DFT results

CH3 on I-precovered Ru(0001) (5.9 I/nm²), surface cell area 1.02 nm² by rev-vdW-DF2 => shortest adsorbate-to-substrate C–Ru bond distance 2.15 Å, r(C–H) within the adsorbate 1.10 Å